Q: What does r2SCAN + harmonic transition-state theory give for a regular Si-O bond near the boundary between an amorphous SiO2 layer and its amorphous InGaZnO4 underlayer (model 2) (2.1 Å into the amorphous SiO2 from interface 1, total charge 0, reaction: Si-O + H2 → Si-H + H-O) (remark: one path at one site in one model; may include a change elsewhere in the stack; only H's modes are counted; no tunnelling; not checked against measurements)?
A: The reverse H/D kinetic isotope effect at 125 °C is 2.4 and the reverse H/D kinetic isotope effect at 400 °C is 1.8.

Q: What does r2SCAN + harmonic transition-state theory give for an O vacancy near the interface of amorphous Al2O3 on amorphous InGaZnO4 (6.6 Å into the amorphous InGaZnO4 from interface 2, total charge +2, reaction: H in the O vacancy + H on a nearby anion → the vacancy + H2) (remark: one path at one site in one model; only H's modes are counted; no tunnelling; not checked against measurements)?
A: The reverse H/D kinetic isotope effect at 125 °C is 2.6 and the reverse H/D kinetic isotope effect at 400 °C is 2.2.